First-principles data

Within PET-OMat-S (machine-learned potential), a neutral Ni antisite on the Ta site in TaNi7 intermetallic (space group Fm-3m, No. 225) (32-atom supercell, Ta-rich conditions) is found to have a formation energy of 1.5 eV.

A neutral W vacancy (site 1 of 3) in TaNbW6 intermetallic (space group Cmmm, No. 65) (pure-element reservoirs, 32-atom supercell) was studied in r²SCAN+rVV10+SOC (remark: doubtful: it includes the strain energy of another functional's geometry), where its formation energy equals 4.0 eV.